Task: estimate the HISS result for Sn_Ni in Ni (1/27 substitution) (remark: doubtful: the cell isn't fully relaxed).
Answer: electronic DOS in a window of about ±0.4 eV centered on the Fermi energy 0.318 states/eV per atom, spin polarization near the Fermi level -26.23 %, M_tot per cell 22.72 μ_B and largest local magnetic moment (spin contribution) 1.149 μ_B

Task: estimate the HSE06 result for filled skutterudite Co4SnSb12.
Answer: electronic DOS in a window of about ±0.4 eV centered on the Fermi energy 0.242 states/eV per atom

Task: estimate the HSEsol result for V_Si^× in Fe10 Si2 Zr1 (C2/m, #12) (26 atoms per supercell).
Answer: electronic DOS in a window of about ±0.4 eV centered on the Fermi energy 0.406 states/eV per atom, spin polarization near the Fermi level -30.68 %, M_tot per cell 52.39 μ_B and largest local magnetic moment (spin contribution) 3.119 μ_B

Q: What does rSCAN give for Sn_i^× in Se3 Sn2 (R-3m, #166) (35 atoms per supercell)?
A: The electronic DOS in a window of about ±0.4 eV centered on the Fermi energy is 0.422 states/eV per atom.

Task: estimate the r2SCAN+rVV10 result for Ge2 Mo3 Si1 Ti3 (P31m, #157).
Answer: electronic DOS in a window of about ±0.4 eV centered on the Fermi energy 0.732 states/eV per atom

Q: What does rev-vdW-DF2 give for V_Hf^× (site 2 of 4) in Hf4 Se8 Te2 Zr1 (P3m1, #156) (45 atoms per supercell)?
A: The electronic DOS in a window of about ±0.4 eV centered on the Fermi energy is 0.174 states/eV per atom.

Task: estimate the GAM result for Al_Sn in S4 Sn1 Ti1 (Pnc2, #30) (1/4 substitution).
Answer: electronic DOS in a window of about ±0.4 eV centered on the Fermi energy 0.390 states/eV per atom

Q: What does r2SCAN+rVV10 give for Cu1 P1 Si1 Zr1 (P4/nmm, #129) (remark: doubtful)?
A: The electronic DOS in a window of about ±0.4 eV centered on the Fermi energy is 0.153 states/eV per atom.